DFT results

Formula, Space group, Case, Theory, Remark, Result
CaAl₂Se₄(1 0 0), "I422, #97", 3.7 Å film, r2SCAN, -, EA 2.82 eV
La₃Cu(1 0 0), "Imm2, #44", 9.0 Å film, r2SCAN, -, surface energy 0.91 J m⁻²
V₂RhGa, "I4/mmm, #139", -, r2SCAN, -, E_form -0.46 eV/atom
Co2N, -, "(100) film, about 8 Å thick, with Ir for the outermost Co", r2SCAN, -, WF 5.26 eV
wolframite-type gallium niobate(0 1 0), -, 16.7 Å film, PBEsol, -, calculated band gap 2.89 eV
Ti₅Rh₃, "P6₃/mcm, #193", "neutral Vac_Ti (8-fold site), 32-atom cell, Ti-rich", PBEsol, -, formation energy 1.28 eV
Bi2Te3-type indium(III) telluride, -, -, r²SCAN+D3(BJ), -, mean density of states in a window of roughly ±0.4 eV centred on EF 0.289 states/eV per atom
CaSn₂Bi₂(101̄1), "R3̄m, #166", 11.6 Å film, SOGGA, -, WF 4.17 eV
Sr₂AgGa₃Al₄, "P4̄m2, #115", -, r²SCAN+SOC, doubtful, mean density of states in a window of roughly ±0.4 eV centred on EF 0.239 states/eV per atom
Zr₅C₃N₂, "C2/m, #12", "Ti_Zr (site 3 of 3), 1 in 15", HSEsol, -, mean density of states in a window of roughly ±0.4 eV centred on EF 0.193 states/eV per atom
SrMg₆AlIn, "P4mm, #99", -, WC, -, E_form -0.12 eV/atom
Mn₂AlSi, "P4/mmm, #123", "neutral Vac_Al, 32-atom cell, from the pure elements", PBEsol, -, formation energy 2.37 eV
Mg₂CdS₂Se(1 0 0), "Cmc2₁, #36", 6.2 Å film, optB86b-vdW, -, ionization potential 6.15 eV
Al3GaGe2O10, Cm, -, PBEsol, doubtful, hole effective mass (harmonic mean over directions) 3.340 mₑ
rock-salt ZrC, Fm-3m, "Sb substituting for Zr, 1 in 16", optB88-vdW, -, mean density of states in a window of roughly ±0.4 eV centred on EF 0.204 states/eV per atom
Ta₃Cu₂Al₃(112̄0), "P3m1, #156", 6.5 Å film, HISS, doubtful: it includes the strain energy of another functional's geometry, surface energy 1.88 J m⁻²